Crystal	System	Method	Remark	Transition level above valence band of Si0.75Ge0.25 (0/-1) [eV]	Transition level below conduction band of Si0.75Ge0.25 (0/-1) [eV]	Transition level above valence band of amorphous SiO2 (0/-1) [eV]	Transition level below conduction band of amorphous SiO2 (0/-1) [eV]
SiO2 on Si0.75Ge0.25(001) strained to Si	Si dangling bond (backed by two Si and one Ge, a centre of the Pb family) near the interface, 0.9 Å into the Si0.75Ge0.25 from interface 1	HSE06	one site in one model; this method failed its lab check on Si and SiC	0.56	0.35	4.31	3.17